Calculated properties

1. HfMoSi2C4 (P3m1): SevenNet-l3i5 (machine-learned potential) (remark: without LO-TO splitting) top zone-centre optical mode 843 cm-1